First-principles data

| Formula | System | Functional | Remark | Result |
|---|---|---|---|---|
| BuOH adsorbed on TiN(111), with a full layer of O in the places of the next N | coverage 1.08 × 10¹⁴ cm⁻², molecular state | r²SCAN+rVV10 | an idealized termination; a bond of the surface opens | shortest O(adsorbate)-Ti(surface) bond length 2.05 Å; largest adsorption-induced change in C-O bond length 0.047 Å |
| H2O adsorbed on Si/Ti-terminated C54-TiSi2(131) (axes a < b < c) | - | rev-vdW-DF2 | - | shortest adsorbate-to-substrate O–Ti bond distance 2.17 Å; intra-adsorbate O–H bond length 0.98 Å |
| acetylacetone (enol) adsorbed on fluorinated anatase TiO2(101), with 5.2 terminal F and 5.2 bridging F per nm² | coverage 0.86 × 10¹⁴ cm⁻², molecular state | r²SCAN+rVV10 | a bond of the surface opens | shortest O(adsorbate)-Ti(surface) bond length 2.05 Å; smallest H-acceptor separation among adsorbate-donated O-H···F hydrogen bonds 1.56 Å; largest adsorption-induced change in O-H bond length -0.039 Å; largest adsorption-induced change in C-O bond length 0.021 Å; largest change in C–C bond distance upon adsorption -0.014 Å |